NbZrCN (space group P4/mmm) (+0.5% isotropic strain within the (001) plane) was studied in GGA-PBEsol, where its D(E) averaged from about 0.2 eV below to about 0.2 eV above EF equals 0.362 states/eV per atom, its average electron speed at the Fermi level equals 7.819 10⁵ m/s, its energy difference ΔE with respect to the unstrained lattice equals 1.175 meV per atom and its mean in-plane normal stress in the tension-positive convention equals 3.361 GPa.

Cu₂AuAsS₄ (space group P4̄2m) was studied in GGA-PBE, where its D(E) averaged from about 0.2 eV below to about 0.2 eV above EF equals 0.472 states/eV per atom.

Within DFT-LDA, Ge₃N₂ (space group R3m) is found to have a D(E) averaged from about 0.2 eV below to about 0.2 eV above EF of 0.251 states/eV per atom.

Within SCAN, SnNiCuPd (space group F4̄3m) (under 2.5 GPa) is found to have a D(E) averaged from about 0.2 eV below to about 0.2 eV above EF of 0.472 states/eV per atom and an average electron speed at the Fermi level of 7.446 10⁵ m/s.

4H-metallic silver was studied in GGA-PBE, where its D(E) averaged from about 0.2 eV below to about 0.2 eV above EF equals 0.272 states/eV per atom and its average electron speed at the Fermi level equals 13.60 10⁵ m/s.

Within GGA-PBEsol, Cd₂SeTe (space group P6̄m2) is found to have a D(E) averaged from about 0.2 eV below to about 0.2 eV above EF of 0.163 states/eV per atom and an average electron speed at the Fermi level of 4.101 10⁵ m/s.

Within GGA-PBEsol, CuSnO2 (space group P4/nmm) is found to have a D(E) averaged from about 0.2 eV below to about 0.2 eV above EF of 0.336 states/eV per atom.

Within GGA-PBEsol, ZrCrN2 (space group P-3m1) (on the lattice of ZrMoN2) is found to have a D(E) averaged from about 0.2 eV below to about 0.2 eV above EF of 0.561 states/eV per atom, an average electron speed at the Fermi level of 2.536 10⁵ m/s and a spin polarization around the Fermi energy of 4.09 %.